First-principles data

At the r²SCAN+rVV10 level, the ligand transfer F* + B(CH3)3 → CH3* + BF(CH3)2, which hands CH3 to a top Hf atom (originally bonded to 5 F and 3 O) on m-HfO₂(1̄11) fluorinated to 18.3 F per nm² (in-plane supercell area: 1.31 nm2) (remark: the starting site has a lower form; the surface is metastable, as it has a lower form) shows a Bader charge of the reacting Hf atom at the transition state of 2.73 e, a Bader charge of the reacting F atom at the transition state of -0.83 e, a Bader charge of the reacting B atom at the transition state of 2.13 e and a Bader charge of the reacting C atom at the transition state of -0.46 e.